Simulation summary

ωB97X-D3(BJ) predicts that gaseous InMe2(CF3)⁻ (doublet, anion of: dimethyl(trifluoromethyl)indium) has a shortest In-C distance (center to ligand) of 2.212 Å, a longest In-C distance (center to ligand) of 2.303 Å, a smallest C-In-C angle of 103 degrees and a largest C-In-C angle of 112 degrees. ωB97X-D3(BJ) predicts that gaseous InMeEt⁺ (singlet, cation of: ethyl(methyl)indium) has a shortest In-C distance (center to ligand) of 2.087 Å, a longest In-C distance (center to ligand) of 2.103 Å and a C-In-C angle of 179 degrees. ωB97X-D3(BJ) gives gaseous InMe2(CH2SiMe3)⁺ (doublet, cation of: dimethyl(trimethylsilylmethyl)indium) a shortest In-C distance (center to ligand) of 2.100 Å, a longest In-C distance (center to ligand) of 2.465 Å, a smallest C-In-C angle of 99 degrees and a largest C-In-C angle of 159 degrees. ωB97X-D3(BJ) predicts that gaseous In(allyl)⁺ (doublet, cation of: (allyl)indium) has a shortest In-C distance (center to ligand) of 2.884 Å and a longest In-C distance (center to ligand) of 2.952 Å.